Simulation summary

ScTaS4 (space group No. 12) by r2SCAN+rVV10 -> electron effective mass 0.37 m_0
Eu2PdSi3 (space group No. 191) by DFT (r2SCAN) -> CIE 1976 lightness 70, a* coordinate in CIELAB color space -1, CIELAB b* 1, CIELAB chroma C* 2
TiAuZn2 (space group No. 216) by DFT (r2SCAN) -> λ at the reflectance dip 430 nm, R at the reflectance dip 35 %
C15H18O3S (space group No. 4) by r2SCAN+rVV10 -> m_h at 2° to [100] 2.6 m_0, b-axis hole effective mass 5.3 m_0, effective mass of holes at 2° to the ab-plane normal 20 m_0
TlAgBe2F6 (space group No. 15) by DFT (r2SCAN) -> n-type DOS effective mass 1.6 m_0, N_c at 300 K 5.1e+19 cm^-3, gap to the next-higher conduction band 0.54 eV, m_h* 15 m_0, hole DOS effective mass 14 m_0, effective density of states in the valence band at 300 K 1.3e+21 cm^-3
CaLa3Mn4O10 (space group No. 7) by r2SCAN+U -> formation energy from the elements -2.87 eV/atom
Ca2Rh3IrGe4 (space group No. 115) by DFT (r2SCAN) -> λ at the reflectance dip 440 nm, R at the reflectance dip 39 %
LiPb2CeS4 (space group P2/m) by DFT (r2SCAN) -> nearest-neighbour bond length d(Li–S) 2.79 Å, nearest-neighbour bond length d(Ce–S) 2.82 Å, nearest-neighbour bond length d(Pb–S) 2.96 Å
SrAuZn11 (space group No. 12) by DFT (r2SCAN) -> spectral width of the indefinite-permittivity range 0.00 eV, average interband contribution to Im(ε) in the 800–2500 nm range 55
Zr2RuRh (space group P4/mmm) by DFT (r2SCAN) -> λ at the reflectance dip 470 nm, R at the reflectance dip 43 %
La2MnFe2 (space group No. 12) by DFT (r2SCAN) -> bulk modulus K 50 GPa
La8AgGa2 (space group No. 12) by DFT (r2SCAN) -> ε_2^inter(3 eV) 9.9, ε_2^inter(5 eV) 4.3
Cu6AgGa (space group No. 187) by DFT (r2SCAN) -> absorption cross section per unit volume of a small sphere in water from 400 to 700 nm 22 μm²/μm³, absorption cross section per unit volume of a small sphere in water from 700 to 1350 nm 2.1 μm²/μm³
Tb2Co7B3 (space group No. 191) by DFT (r2SCAN) -> formation energy from the elements -0.33 eV/atom
Y3In4Ge (space group No. 140) by DFT (r2SCAN) -> formation energy from the elements -0.65 eV/atom
cementite-type Pd3Si by DFT (r2SCAN) -> Pd 4d PDOS at E_F (states/eV/Pd atom) 0.14, Si 3p PDOS at E_F (states/eV/Si atom) 0.22
Ir2AgB2 (space group No. 139) by DFT (r2SCAN) -> average interband contribution to Im(ε) in the 800–2500 nm range 18
CrIrPd2 (space group No. 123), 193Ir Mössbauer spectroscopy by DFT (r2SCAN) -> Ir IS vs. Ir metal 0.34 mm/s
LaMgAu2Al2 (space group P-3m1) by DFT (r2SCAN) -> spectral width of the indefinite-permittivity range 0.00 eV, average interband contribution to Im(ε) in the 800–2500 nm range 28
Hf2SiAs3 (space group No. 115) by DFT (r2SCAN) -> total DOS at the Fermi energy calculated with SOC 0.26 per eV per atom
Mg5Ag4Al4 (space group No. 87) by DFT (r2SCAN) -> Ag 4d electron count per atom (filled states) 9.8, mean energy of the filled silver 4d states measured from the Fermi level -5.88 eV, Al 3p electron count per atom (filled states) 2.6, mean energy of the filled aluminum 3p states measured from the Fermi level -3.78 eV
ZnNi(CN)4 (space group No. 132) by r2SCAN shifted to the HSE06 gap -> direct absorption onset at α = 1 μm⁻¹ 5.37 eV, calculated absorption onset energy minus bandgap 0.09 eV, direct absorption onset at α = 10 μm⁻¹ 5.43 eV, α at 589 nm (direct transitions only) 0.00 per μm, maximum theoretical PV efficiency for a 0.5-micrometer-thick absorber (direct absorption only) 0.0 %
YPd5As2 (space group No. 71) by DFT (r2SCAN) -> Y 4d electron count per atom (filled states) 1.9, mean energy of the filled yttrium 4d states measured from the Fermi level -2.79 eV, Pd 4d electron count per atom (filled states) 9.2, mean energy of the filled palladium 4d states measured from the Fermi level -3.15 eV, As 4s electron count per atom (filled states) 1.6, mean energy of the filled arsenic 4s states measured from the Fermi level -12.24 eV
La5Sn4 (space group No. 62) by DFT (r2SCAN) -> La 5d electron count per atom (filled states) 2.0, mean energy of the filled lanthanum 5d states measured from the Fermi level -1.73 eV, La 4f electron count per atom (filled states) 0.1, mean energy of the filled lanthanum 4f states measured from the Fermi level -1.11 eV, Sn 5s electron count per atom (filled states) 1.4, mean energy of the filled tin 5s states measured from the Fermi level -6.91 eV
LaMgAgSn2 (space group No. 119) by DFT (r2SCAN) -> ε_2^inter(0.5 eV) 44, ε_2^inter(0.75 eV) 23, ε_2^inter(1 eV) 17, ε_2^inter(1.25 eV) 18, ε_2^inter(1.5 eV) 16, ε_2^inter(2 eV) 19
Ti3NbGa2N2 (space group P3m1) by DFT (r2SCAN) -> main component V_zz of the EFG tensor at Nb 2.78 ×10²¹ V/m², η of the EFG at Nb 0.00, magnitude of C_Q(Nb) 21.5 MHz, highest NQR transition frequency for Nb 3.59 MHz
TmPdAs (space group No. 62) by DFT (r2SCAN) -> average Bader volume per Tm atom 14.8 Å³, average Bader volume per Pd atom 19.1 Å³, average Bader volume per As atom 21.7 Å³
Ti4AuSbN2 (space group No. 187), 121Sb Mössbauer spectroscopy by DFT (r2SCAN) -> Sb Mössbauer isomer shift with respect to InSb 0.06 mm/s, e²qQ for Sb 9.86 mm/s, main component V_zz of the EFG tensor at Sb -22.5 ×10²¹ V/m², η of the EFG at Sb 0.00
Y2RhB6 (space group No. 55) by DFT (r2SCAN) -> ε_2^inter(3 eV) 14, ε_2^inter(5 eV) 8.4
Sr3La3ScSe8 (space group No. 166) by r2SCAN+rVV10 -> absorption cross section per unit volume of a small sphere in water from 400 to 700 nm 2.8 μm²/μm³, absorption cross section per unit volume of a small sphere in water from 700 to 1350 nm 13 μm²/μm³
PdPt6Zn2 (space group No. 12) by DFT (r2SCAN) -> bulk modulus K 225 GPa
YCuS2 (space group P2/m) by DFT (r2SCAN) -> Y 4d electron count per atom (filled states) 1.9, Cu 3d electron count per atom (filled states) 9.7, centre of gravity of the occupied Cu 3d states with respect to the top of the valence band -1.89 eV, S 3p electron count per atom (filled states) 4.8, centre of gravity of the occupied S 3p states with respect to the top of the valence band -3.29 eV